Calculated properties

LDA run on In₃Te [#62], (001) surface, 9.7 Å slab (remark: doubtful: it includes the strain energy of another functional's geometry) finished: E_surf = 0.37 J/m²
r²SCAN run on Cu₄Pt₂Co [#71], (010) surface, 3.6 Å slab finished: E_surf = 1.86 J/m²
HSE06 run on Sn₃Au₃K [#59], (100) surface, 7.0 Å slab (remark: doubtful: it includes the strain energy of another functional's geometry) finished: E_surf = 0.46 J/m²
PET-MAD-S 1.6 (machine-learned potential) run on Ta₂Zr [#194], (101̄0) surface, 9.6 Å slab finished: E_surf = 2.33 J/m²
MACE-MPA-0 (machine-learned potential) run on Ga₅Mg [#12], (110) surface, 11.0 Å slab finished: E_surf = 0.50 J/m²
HSE06 run on GaCuPdCa [#160], (112̄0) surface, 12.8 Å slab (remark: doubtful: it includes the strain energy of another functional's geometry) finished: E_surf = 1.06 J/m²
LDA run on V2WRh [P4/mmm], (110) surface, 6.4 Å film (remark: doubtful: it includes the strain energy of another functional's geometry) finished: E_surf = 3.14 J/m²
MACE-MPA-0 (machine-learned potential) run on Zn₂Au₂LaMg [#164], (101̄0) surface, 15.5 Å slab finished: E_surf = 1.00 J/m²
MACE-MPA-0 (machine-learned potential) run on BaCu2P2 [I4/mmm], (100) surface, 7.9 Å film finished: E_surf = 0.46 J/m²
HSE06 run on Ni₇Ge₂Si [#139], (100) surface, 7.2 Å slab (remark: doubtful: it includes the strain energy of another functional's geometry) finished: E_surf = 1.60 J/m²
N12 run on Zn₂SrF₆ [#12], (010) surface, 4.0 Å slab (remark: doubtful: it includes the strain energy of another functional's geometry) finished: E_surf = 0.35 J/m²
HISS run on Pt₅Rh₅Nb₂ [#12], (100) surface, 15.6 Å slab (remark: doubtful: it includes the strain energy of another functional's geometry) finished: E_surf = 2.47 J/m²